{"compound": "monoclinic Au3Sn2Bi", "space_group": "P2_1/m, No. 11", "system": "(010) face, 8.4 Å film", "method": "DFT (r2SCAN)", "density of states within about 0.2 eV of the Fermi level [states/eV per atom]": 0.397}
{"compound": "vacancy-ordered double perovskite Rb2ZrCl6", "system": "(111) face, 17.5 Å film", "method": "DFT (r2SCAN)", "ionization potential [eV]": 7.2}
{"compound": "hexagonal Hf4GeC2Bi", "space_group": "P-6m2, No. 187", "system": "(11-20) face, 5.0 Å film", "method": "AM05", "density of states within about 0.2 eV of the Fermi level [states/eV per atom]": 0.624}
{"compound": "tetragonal Sr4Au2N", "space_group": "I4/mmm, No. 139", "system": "(100) face, 12.6 Å film", "method": "HISS", "density of states within about 0.2 eV of the Fermi level [states/eV per atom]": 0.422}
{"compound": "orthorhombic La2Pt2Si3Ge", "space_group": "Amm2, No. 38", "method": "rev-vdW-DF2", "remark": "doubtful: it includes the strain energy of another functional's geometry", "energy of mixing from LaPtGe2 and LaPtSi2 in the Cmcm structure [meV/atom]": -19.81}
{"compound": "LiZn2GaSe4", "space_group": "I-42m", "method": "hybrid DFT (HSE06)", "mean electron mass [electron masses]": 0.18}
{"compound": "hcp Ru", "space_group": "P63/mmc", "system": "As substituting for Ru, 1 in 36", "method": "r²SCAN+SOC", "remark": "doubtful: it includes the strain energy of another functional's geometry", "substitution energy [eV]": 0.8}
{"compound": "tetragonal Pd4CuAl3", "space_group": "P4/mmm, No. 123", "system": "(110) face, 8.6 Å film", "method": "DFT (PBEsol)", "remark": "doubtful", "density of states within about 0.2 eV of the Fermi level [states/eV per atom]": 0.375}
{"compound": "monoclinic GeSiC", "space_group": "Cm, No. 8", "system": "(010) face, 8.3 Å film", "method": "DFT (r2SCAN)", "remark": "doubtful: the cell may not be fully relaxed", "mean distance to the nearest neighbour [Å]": 1.783, "distance between the film's outermost nuclei [Å]": 6.898, "shortest distance between two atoms [Å]": 1.391}
{"compound": "rhombohedral BaPb3", "space_group": "R-3m, No. 166", "system": "(0001) face, 5.7 Å film", "method": "DFT (PBEsol)", "work function [eV]": 2.7}
{"compound": "Cs4CuAg3O4", "space_group": "Fmm2", "method": "hybrid DFT (HSE06)", "density [g/cm³]": 5.018, "mean distance to the nearest neighbour [Å]": 2.303, "lattice constant a [Å]": 6.207, "lattice constant b [Å]": 14.26, "lattice constant c [Å]": 14.70, "mean distance from Ag to its 2 nearest neighbours [Å]": 2.058}
{"compound": "monoclinic Zn3Ta2O8", "space_group": "C2/c, No. 15", "system": "Au_Zn (site 2 of 2), 1 in 6", "method": "DFT (LDA)", "remark": "doubtful: it includes the strain energy of another functional's geometry", "substitution energy [eV]": 5.0}
{"compound": "ordered Cs1.5Rb1.5Bi", "system": "(11-20) surface slab, about 10 Å thick", "method": "DFT (PBEsol)", "density of states within about 0.2 eV of the Fermi level [states/eV per atom]": 0.847}
{"compound": "trigonal TaSn2S3Se3", "space_group": "P3m1, No. 156", "system": "neutral V_Ta, 36-atom cell, from the pure elements", "method": "PET-OMat-S (machine-learned potential)", "remark": "doubtful: it includes the strain energy of another functional's geometry", "defect formation energy [eV]": 3.0}
{"compound": "hexagonal HfAu2Al", "space_group": "P6_3/mmc, No. 194", "method": "hybrid DFT (HSE06)", "theoretical band gap [eV]": 0.0}
{"compound": "Ti2VO6", "space_group": "Pnnm", "system": "(100) surface, 7.0 Å film", "method": "DFT (r2SCAN)", "electron affinity [eV]": 5.3}